DFT results

formula & symmetry & method & remark & energy of mixing from CoAg2Cu2 and CoIn2Cu2 in the I4/mmm structure [meV/atom] \\
\hline
Co2In3AgCu4 & #38 & MACE-MPA-0 (machine-learned potential) & doubtful: the cell and its end members may not have kept one structure & -12.57 \\